{"compound": "Sc5HfN5", "space_group": "No. 12", "method": "r2SCAN+rVV10", "magnetization M [Bohr magnetons per atom]": 0.00}